Compound & Space group & Functional & Vacuum work function [eV] \\
\hline
monoclinic Pt₃W(201̄) surface & C2/m & r²SCAN & 5.2 \\